When Zr₃N₄ (C2/m, no. 12) is calculated with DFT-PBEsol (remark: without LO-TO splitting), the highest phonon wavenumber at q = 0 (without LO–TO splitting) is 726 1/cm. When Cs₂TaNbO₆ (Amm2, no. 38) is calculated with DFT-PBEsol (remark: without LO-TO splitting), the highest phonon wavenumber at q = 0 (without LO–TO splitting) is 781 1/cm.